Simulation summary

crystal & space group & theory & mixing energy relative to NbOBr2 and NbOI2 in the C2 structure [meV per atom] \\
\hline
triclinic NbOIBr & P1 & vdW-DF3-opt2 & 5.274 \\